DFT results

At the r2SCAN level, Cl substituting for S (next to 1 Hf and 2 V) in a sheet of Hf2VS4Te2 (1 in 12) shows a density of states within about 0.4 eV of the Fermi energy of 0.255 states/eV per atom, a spin polarization near the Fermi level of 62.76 % and a highest spin magnetic moment among all atomic sites of 1.701 μB. According to r²SCAN+rVV10, Co4Ir3 [I4/mmm, #139] has a density of states within about 0.4 eV of the Fermi energy of 1.062 states/eV per atom, a spin polarization near the Fermi level of -43.74 % and a highest spin magnetic moment among all atomic sites of 2.114 μB.